monoclinic F2InO6ScSe2 (Pm, monoclinic) by DFT (PBEsol) -> formation energy from the elements -1.89 eV per atom